Computed values

[r2SCAN+rVV10] C4H6FO6Tb in C2/m: conduction-band effective mass = 1.70 m₀